solid W(C2HF2N)(CO)5 (C2HF2N has SMILES [C-]#[N+]C(F)F) (molecular solid, P-1, 2 f.u. per primitive cell, assumed isostructural with the chromium analogue) was studied in rev-vdW-DF2 (remark: this method missed its lab check on differences between like compounds), where its zero-point energy contribution to the sublimation enthalpy equals -4.5 kJ mol⁻¹.
Within HSE, the H_i-V_N complex in wurtzite GaN [P6_3mc] (spin state with total moment 0 μB for defect charge +2 and 1 μB for defect charge +1) (remark: one charge is never the lowest (negative U); one vibration describes it poorly; from an extrapolated curve; such barriers missed their lab check, and real ones can be far lower) is found to have a classical e⁻ capture barrier (CCD curve crossing, q_initial = +2) of 0.04 eV, a Marcus barrier height for electron trapping at the defect with charge +2 of 0.05 eV and a Marcus barrier for valence-band hole capture by the +1 charge state of 0.43 eV.
Within r2SCAN ΔSCF on r2SCAN+rVV10 geometries, a C atom (bonded to 2 C and N) of intact adsorbed aniline on dehydrated amorphous SiO2 with strained, exposed Si sites and 1.4 free OH/nm² (adsorbate coverage of 0.69 per nm²) (remark: not checked against measurements; one small patch, and a learned potential made the glass; the surface is metastable, as it has a lower form) is found to have a C 1s BE shift from C bonded to N and 2 C in aniline vapor of 0.79 eV, an initial-state part of the C 1s shift (relative to C bonded to N and 2 C in gaseous aniline) of 1.62 eV and a final-state (screening) part of the C 1s shift (relative to C bonded to N and 2 C in gaseous aniline) of -0.83 eV.
Within r²SCAN, an O vacancy with added NH near the interface of amorphous Al2O3 on bixbyite In2O3(001) (0.0 Å into the bixbyite In2O3 from interface 1) (remark: one site in one model; this method missed its lab check) is found to have a N-H bond distance, charge state 0 of 1.018 Å, a harmonic N–H stretching wavenumber in charge state 0 of 3467 cm^-1, an anharmonic N–H stretching frequency, charge state 0 of 3313 cm^-1, a harmonic N-D bond-stretching wavenumber, charge state q = 0 of 2534 cm^-1 and an anharmonic N–D stretching-mode wavenumber (q = 0) of 2451 cm^-1.